DFT results

crystal & space group & case & method & remark & result \\
\hline
IrO2 & P42/mnm & Hf on Ir's site, rich limits set by the pure elements or spontaneous vacancies, ignoring other compounds & PBEsol on r²SCAN geometries & not checked against measurements & solution energy (Ir-rich, Hf from bulk Hf) -6.85 eV; solution energy (O-rich, Hf from bulk Hf) -9.50 eV \\
Mo2C & Pbcn & Ti on Mo's site & RPBE on r²SCAN geometries & not checked against measurements & solution energy (against bulk Ti and bulk Mo) -1.30 eV \\
RhSi & Pnma & I trapped at a vacancy of Si, I next to 6 Rh and 4 Si, including the vacancy's formation, I taken from I2 gas, removed Si referred to the pure element & PBEsol on rescaled r²SCAN geometries & not checked against measurements & solution energy (without zero-point energy) 3.55 eV; solution energy (with zero-point energy from r2SCAN) 3.58 eV \\
TiRu & Pm-3m, no. 221 & O at a vacancy trap on the Ru sublattice, O with 1 Ru and 4 Ti neighbors, including Ru vacancy formation, chemical potentials from gaseous O$_2$ for O and the pure element for Ru & r²SCAN+rVV10 on rescaled r²SCAN geometries & not checked against measurements & solution energy (without zero-point energy) -1.27 eV; solution energy (with zero-point energy from r2SCAN) -1.23 eV \\